DFT results

With DD-RSH-CAM with spin-orbit coupling, we obtain for Ga2Si2O7 (space group #12) a calculated band gap Eg of 7.7 eV.
Calculations on La15ScGa16O48 (space group R32) with hybrid DFT (HSE06) yield a calculated band gap Eg of 5.5 eV.
With DFT (r2SCAN), we obtain for the (111) face of G-phase Nb6Co16Ge7 a surface formation energy of 2.3 J m-2.
Calculations on monoclinic CuMnO2 with r2SCAN+U yield a crystallographic density Dx of 5.39 g/cm3 and a formation energy with respect to competing phases of -27 meV per atom. In experiments on CuMnO2 (C2/m), the density is 5380 kg/m³ (crednerite).
Calculations on Sc5Ni2Ga5 (space group #12) with DFT (r2SCAN) yield a volume per atom of 17 Å3/atom.
With DFT (r2SCAN), we obtain for Co3Ir (space group #221) a crystallographic density Dx of 12.71 g/cm3, a formation energy with respect to competing phases of 18 meV per atom, an E_coh per atom of 5.31 eV/atom and a DOS(EF) of 0.80 per eV per atom.
With HSE06+D3, we obtain for Mo8BrF47 (space group I4mm) an E_form of -2.4 eV/atom.
With QSGW with the vertex, we obtain for MgCd2S3 (space group #36) a quasiparticle band gap from QSGW including vertex corrections of 3.73 eV and an Eg^dir (QSGW + vertex) of 3.73 eV.
With optB88-vdW, we obtain for 1T-chromium diselenide an E_form of -0.5 eV/atom.
With DFT (r2SCAN), we obtain for LiMgPdSn-type VFeCoSi a B0 of 242 GPa.
With hybrid DFT (HSE06), we obtain for CaTiGeO5 (space group #15) a calculated minimum direct band gap of 4.52 eV and a calculated Eg^SOC of 4.47 eV.
With DFT (r2SCAN), we obtain for the (102) face of PrAsTe (space group #62) (remark: may be polar) a surface formation energy of 0.7 J m-2.
With DFT (r2SCAN), we obtain for Cd4OF6 (space group #137) a crystallographic density Dx of 6.31 g/cm3, a formation energy with respect to competing phases of -4 meV per atom and an E_coh per atom of 3.40 eV/atom.
Calculations on periclase (magnesia) with DFT (r2SCAN) yield a calculated minimum direct band gap of 5.63 eV. Experimentally, it has a band gap of 7.77 eV.
With r2SCAN+rVV10, we obtain for SrRhBi2 (space group #71) a B0 of 67 GPa.
With DFT (r2SCAN), we obtain for the (103) face of Pr2CuAg (space group #123) an E_vac − EF of 3.0 eV.
Calculations on a substitutional Au impurity at the Al site (Au_Al) in Ca11Al14O32 (space group #5) with r2SCAN, against HSE06's band edges yield a donor ionization energy of 3.47 eV, an acceptor level above the VBM of 3.62 eV and a deepest defect level measured from the nearest band edge of 1.43 eV.
Calculations on half-Heusler LiMgBi with DFT (r2SCAN) yield a calculated band gap Eg of 1.1 eV. Experiment gives it a band gap of 0.4 eV (antifluorite type).
With DFT (r2SCAN), we obtain for the (331) surface of Zr6Ir7Ga16 (space group Fm-3m) a surface formation energy of 1.5 J m-2.
Calculations on Ta5W (space group #12) with DFT-PBEsol yield a crystallographic density Dx of 17.45 g/cm3, a formation energy with respect to competing phases of 6 meV per atom and a DOS(EF) of 1.08 per eV per atom.
Calculations on YAuTe2 (space group P3m1) with r2SCAN+rVV10 yield a volume per atom of 30 Å3/atom.
With DFT (r2SCAN), we obtain for the (10-10) face of TlY3N2 (space group #194) a surface formation energy of 1.1 J m-2.
Calculations on the (111) surface of ScMnPt2 (space group Pmmm) with DFT (r2SCAN) yield an E_vac − EF of 3.8 eV.
Calculations on the (010) face of double perovskite lanthanum zinc titanate with DFT (r2SCAN) (remark: with the H2O split) yield an adsorption energy (E_ads) of H2O of -1.82 eV.
Calculations on NaSn4Se5 (space group I4/m) with r2SCAN+rVV10 yield an E_form of -0.6 eV/atom.
With PBEsol+U+V, we obtain for ZnVO3 (space group #15) (element: V) a mean Hubbard parameter U from linear-response calculations of 6.54 eV, a linear-response inter-site V averaged over the ligands of 1.21 eV and a d character of the VBM (PBEsol+U+V) of 23 %.
Calculations on CsYMo2O8 (space group #13) with DFT (r2SCAN) yield a total magnetic moment per atom of 0.0 μB per atom.
With DFT (r2SCAN), we obtain for AsTeS2 (space group #1) a crystallographic density Dx of 3.49 g/cm3 and a formation energy with respect to competing phases of 49 meV per atom.
With r2SCAN+rVV10, we obtain for the (001) surface of Li2TiF6 (space group P42/mnm) (remark: about 1.5 eV more on a face of like energy) an E_vac − E_CBM (semilocal DFT) of 3.65 eV and an ionisation potential from a semi-local functional of 8.75 eV.
Calculations on BaAl2O4 (space group P212121) with DFT (r2SCAN) yield an E_form of -3.3 eV/atom. When BaAl2O4 (P63) is measured, the formation enthalpy is -2327.6 kJ/mol (298 K).
With r2SCAN, against HSE06's band edges, we obtain for a substitutional Tl impurity at the Zn site (Tl_Zn) in chalcopyrite ZGP (space group #122) an acceptor level above the VBM of 1.86 eV.
Calculations on In4AsTe3 (space group #139) with DFT (r2SCAN) yield a calculated band gap Eg of 0.0 eV.